First-principles data

[DFT (r2SCAN)] YIn5O9 (Cm) (remark: doubtful: the cell and its end members may not have kept one structure): formation energy referenced to the C2/m phases of Y2O3 and In2O3 = 0.720 meV per atom